Q: What does RPBE//rev-vdW-DF2 give for the H2* → 2H* step on Ru(10-15) precovered with 2,3-dimethylbutadiene (dmbd) at 1.8 per nm² (1.69 nm² cell, dmbd: 2,3-dimethylbutadiene) (remark: no saddle was found on the path; the clean surface's cell may differ in width)?
A: The E_max(covered) − E_max(clean) along the proposed path, each referenced to the gas is -0.05 eV.